r²SCAN run on Mn2IrAl (P4/mmm) finished: heat of formation = -0.53 eV per atom
r²SCAN run on RuAu2O3 (C2/m, #12) finished: ρ_calc = 11.03 g/cm^3, energy relative to the most stable decomposition products = 246 meV/atom, E_coh per atom = 4.00 eV per atom, density of states at the Fermi energy = 0.30 per eV per atom
r²SCAN run on Ni3Ce5Sr (P4/mmm, #123) (remark: the magnetic order is undecided) finished: magnetization M = 0.00 μ_B/atom
r2SCAN+rVV10 run on BiInNb3 (I4/mmm, #139) finished: ρ_calc = 9.16 g/cm^3, energy relative to the most stable decomposition products = 51 meV/atom, E_coh per atom = 5.15 eV per atom, density of states at the Fermi energy = 0.54 per eV per atom